Simulation summary

Task: estimate the r2SCAN result for Fe2PtB2 (P4/mbm).
Answer: magnetic moment 1.09 μB/atom

Q: What does r²SCAN+D3(BJ) give for C6H6IN (P21/m)?
A: The volume is 11.7 Å³/atom.